{"formula": "orthorhombic AgRb2Sb", "sg": "Cmcm", "xc": "r2SCAN+rVV10", "mean Bader charge on rubidium atoms [e]": 0.72, "mean Bader charge on silver atoms [e]": -0.34, "mean Bader charge on antimony atoms [e]": -1.11}
{"formula": "cubic CrFeV2", "sg": "Fm-3m", "xc": "r2SCAN", "mean Bader charge on vanadium atoms [e]": 0.64, "mean Bader charge on chromium atoms [e]": -0.34, "mean Bader charge on iron atoms [e]": -0.93}